Simulation summary

Within r2SCAN, CoTl2I4 (space group I-42m, no. 121) is found to have a density of 5.88 g/cm^3, a decomposition energy ΔE_d (compound minus competing phases) of 19 meV/atom and a cohesive energy per atom of 2.54 eV per atom.
As measured, AgCuSe (eucairite) has a density of 7.7 g/cm³. silver copper selenide (space group C2/m, no. 12) was studied in r2SCAN+rVV10, where its density equals 7.54 g/cm^3, its decomposition energy ΔE_d (compound minus competing phases) equals 69 meV/atom, its cohesive energy per atom equals 3.41 eV per atom and its electronic DOS g(E_F) equals 0.09 per eV per atom.
Within PBE, Mn2CrSbO6 (space group R3) is found to have a density of 5.47 g/cm^3, a decomposition energy ΔE_d (compound minus competing phases) of 120 meV/atom and a cohesive energy per atom of 4.85 eV per atom.
Within r2SCAN, MoAlLa2O6 (space group P21/c, no. 14) is found to have a density of 6.82 g/cm^3, a decomposition energy ΔE_d (compound minus competing phases) of 79 meV/atom and a cohesive energy per atom of 6.58 eV per atom.
Within PBE, KWF7 (space group R3m) is found to have a density of 3.18 g/cm^3 and a cohesive energy per atom of 4.71 eV per atom.
Within r2SCAN+rVV10, Na4SiSe4 (space group P42/nmc) is found to have a density of 2.72 g/cm^3 and a cohesive energy per atom of 3.32 eV per atom.
In the lab, LaFeO3 (orthorhombic perovskite, Pbnm, Pnma) shows a density of 6.705 g/cm³ (powder, XRD Rietveld refinement). Within r2SCAN+U, lanthanum iron oxide (space group Im-3, no. 204) is found to have a density of 6.63 g/cm^3 and a decomposition energy ΔE_d (compound minus competing phases) of 35 meV/atom.
Rb2GeBr4 (space group I4/mmm, no. 139) was studied in r2SCAN, where its density equals 3.63 g/cm^3, its decomposition energy ΔE_d (compound minus competing phases) equals 24 meV/atom and its cohesive energy per atom equals 2.93 eV per atom.
Within r2SCAN, Eu3NaN (space group P63/mmc, no. 194) is found to have a density of 4.90 g/cm^3, a decomposition energy ΔE_d (compound minus competing phases) of 62 meV/atom, a cohesive energy per atom of 2.96 eV per atom and an electronic DOS g(E_F) of 0.95 per eV per atom.
Within r2SCAN, NiGdP (space group P-6m2, no. 187) is found to have a density of 7.91 g/cm^3, a cohesive energy per atom of 5.31 eV per atom and an electronic DOS g(E_F) of 0.36 per eV per atom.
Within PBEsol, MnCaO2 (space group Pmmn, no. 59) is found to have a density of 4.43 g/cm^3.
Within r2SCAN, PbGdLi (space group P63mc, no. 186) is found to have a density of 8.40 g/cm^3, a decomposition energy ΔE_d (compound minus competing phases) of -74 meV/atom, a cohesive energy per atom of 3.44 eV per atom and an electronic DOS g(E_F) of 0.13 per eV per atom.